According to r2SCAN+SOC, YCu4P2(001) surface [P42/mnm] (slab thickness = 7.5 Å) has an electronic DOS in a window of about ±0.2 eV centered on the Fermi energy of 0.272 states/eV per atom.
According to HISS, Sc2In3 [P4/m] has an electronic DOS in a window of about ±0.2 eV centered on the Fermi energy of 0.471 states/eV per atom.
At the GGA-PBEsol level, a film, in (100) orientation, of FePt2Ni (thickness ~9 Å, Co replacing the outermost Fe atoms) shows an electronic DOS in a window of about ±0.2 eV centered on the Fermi energy of 1.303 states/eV per atom, a spin polarization around the Fermi energy of -51.07 % and a maximum spin magnetic moment on a single atom of 3.062 μB.
According to r2SCAN+rVV10, La4CoTe2(100) surface [I4/mmm] (slab thickness = 7.3 Å) has an electronic DOS in a window of about ±0.2 eV centered on the Fermi energy of 0.935 states/eV per atom.
According to r²SCAN, Fe3Ni [R-3m] has an electronic DOS in a window of about ±0.2 eV centered on the Fermi energy of 0.546 states/eV per atom, an average vF of 4.728 10⁵ m/s, a spin polarization around the Fermi energy of -51.77 % and a maximum spin magnetic moment on a single atom of 2.863 μB.
According to HSE, Sc2Rh4Pt2B(101) surface [I4/mmm] (slab thickness = 13.8 Å) has an electronic DOS in a window of about ±0.2 eV centered on the Fermi energy of 0.646 states/eV per atom.
According to rev-vdW-DF2, Hf4C3N(110) surface [P4/mmm] (slab thickness = 6.9 Å) has an electronic DOS in a window of about ±0.2 eV centered on the Fermi energy of 0.182 states/eV per atom.
According to HSE, Y5RuCu4(110) surface [P4/mmm] (slab thickness = 9.6 Å) has an electronic DOS in a window of about ±0.2 eV centered on the Fermi energy of 0.642 states/eV per atom.
At the r²SCAN level, Fe2Al3(001) surface [I4/mmm] (slab thickness = 14.2 Å) shows an electronic DOS in a window of about ±0.2 eV centered on the Fermi energy of 0.661 states/eV per atom and a maximum spin magnetic moment on a single atom of 0.019 μB.
According to SOGGA, NiCu3(11-20) surface [R-3m] (slab thickness = 6.2 Å) has an electronic DOS in a window of about ±0.2 eV centered on the Fermi energy of 0.764 states/eV per atom.
At the DFT-LDA level, a film, in (100) orientation, of HfTa2Al2 (thickness ≈ 11 Å, indices referred to the ordered cell) shows an electronic DOS in a window of about ±0.2 eV centered on the Fermi energy of 0.979 states/eV per atom.
According to HSEsol+SOC, a film, in (001) orientation, of Ca4LaSe5 (slab thickness ca. 15 Å, Miller indices {100} in the underlying cubic lattice, Sr substitution at the outermost Ca positions) has an electronic DOS in a window of about ±0.2 eV centered on the Fermi energy of 0.127 states/eV per atom.
According to r2SCAN+rVV10, YbPt3 [Pm-3m] has an electronic DOS in a window of about ±0.2 eV centered on the Fermi energy of 0.917 states/eV per atom and an average vF of 4.236 10⁵ m/s.
At the optB88-vdW level, a film, in (001) orientation, of Ba4PtP (approximately 10 Å thick, indexed in the ordered unit cell, with Au on the outermost Pt sites) shows an electronic DOS in a window of about ±0.2 eV centered on the Fermi energy of 0.970 states/eV per atom.
According to r²SCAN, the (001) surface of FeNi3P2 [C2/c] (10.3 Å film) (remark: doubtful) has an electronic DOS in a window of about ±0.2 eV centered on the Fermi energy of 0.475 states/eV per atom, a spin polarization around the Fermi energy of -5.28 % and a maximum spin magnetic moment on a single atom of 2.717 μB.
According to vdW-DF3-opt2, orthorhombic MoB(100) surface (slab thickness = 9.4 Å) has an electronic DOS in a window of about ±0.2 eV centered on the Fermi energy of 0.584 states/eV per atom.
At the TM level, the (001) surface of Pt4Ag [C2/m] (12.0 Å film) shows an electronic DOS in a window of about ±0.2 eV centered on the Fermi energy of 1.456 states/eV per atom.
At the SOGGA level, Mg5PdCu4 [P4/mmm] shows an electronic DOS in a window of about ±0.2 eV centered on the Fermi energy of 0.345 states/eV per atom.
According to GGA-PBEsol, CoPdSb2(10-10) surface [P-3m1] (slab thickness = 17.1 Å) has an electronic DOS in a window of about ±0.2 eV centered on the Fermi energy of 0.632 states/eV per atom.
At the HSE level, Zr3Pd2In(110) surface [P4/mmm] (slab thickness = 4.4 Å) shows an electronic DOS in a window of about ±0.2 eV centered on the Fermi energy of 0.900 states/eV per atom.
According to rMS-RPBEl, Mg4ScRh5(110) surface [P4/mmm] (slab thickness = 4.4 Å) has an electronic DOS in a window of about ±0.2 eV centered on the Fermi energy of 1.083 states/eV per atom.
At the DFT-LDA level, a (110) film of HfAuCuIn (about 9 Å thick, with Ag for the outermost Cu) shows an electronic DOS in a window of about ±0.2 eV centered on the Fermi energy of 0.465 states/eV per atom.
At the r2SCAN-L level, V4Mo [R-3m] shows an electronic DOS in a window of about ±0.2 eV centered on the Fermi energy of 1.423 states/eV per atom.
According to vdW-DF2, Ba2SrZn [P4mm] has an electronic DOS in a window of about ±0.2 eV centered on the Fermi energy of 1.266 states/eV per atom and an average vF of 2.970 10⁵ m/s.